* clean rutile TiO2(110) surface, surface Ti atom (bonded to 5 O, and to O of the adsorbate; 1.2 Å below the adsorbate-free surface's top heavy atom; one of 2 alike) beside reacted acetylacetone (enol) (split into C5H7O2 (on Ti) and H (on O)), adsorbed at an areal density of 0.87/nm²: r2SCAN on r2SCAN+rVV10 geometries (remark: other products may be lower; less sure, as electrons probably drifted into a level that the hole pulls down) QTAIM charge of Ti in the presence of the core hole, including the hole's charge 2.12 e